When the reaction O-[C5H13O2Si]* + HfCl4 → O-HfCl3* + [C5H13O2Si]Cl at a full inhibitor layer of trimethoxy(propyl)silane (bound by Si(nPr)(OMe)3 + H* → SiC5H13O2* + CH4O; 2.8 per nm²), less one molecule per cell, on amorphous SiO2 with 4.1 OH/nm² (1.45 nm² supercell, gas pressure 10 Pa) is calculated with transition-state theory on optB88-vdW//r2SCAN+rVV10 (remark: not checked against measurements; an unconfirmed saddle; one patch of a glass that a learned potential made; the separated products may be too high; the slab has a lower form; with estimated vibrations), the log10 of the net rate per site in s⁻¹, ignoring competing reactions (150 °C) is -13.1, the log10 of the net rate per site in s⁻¹, ignoring competing reactions (250 °C) is -8.7 and the log10 of the net rate per site in s⁻¹, ignoring competing reactions (350 °C) is -7.3.
We ran r2SCAN on an O atom (bonded to 1 In and 3 Zn; 2.49 Å from the defect) at an O vacancy (charge +2; the missing O was bonded to 1 In and 3 Zn; nearest metals Zn at 2.0 Å, Zn at 2.0 Å, Zn at 2.3 Å, In at 2.7 Å and In at 3.3 Å) in amorphous In-Zn oxide (In:Zn = 2:1) (remark: not checked against measurements; a learned potential made the glass; without the cell's charged background, about 0.2 eV higher per unit of positive charge; with the core hole its sign may differ) and found that its initial-state O 1s binding-energy shift (relative to its element's mean in the defect-free film) is 0.37 eV and its initial-state O 1s binding-energy shift (relative to the same atom without the defect) is 0.61 eV.